Simulation summary

Within r2SCAN+rVV10, La-doped Pbcn HfO₂ (6.25 cat.% La) with compensating O vacancies on 1.56% of O sites (in-plane lattice fixed to the polar phase's (111) plane at +2% biaxial strain, most stable orientation of this phase, one Hf₃₀La₂O₆₃ special quasirandom structure) is found to have a mean Bader charge on La atoms of 2.16 e, a mean Bader charge on Hf atoms of 2.73 e and a mean Bader charge on O atoms of -1.37 e.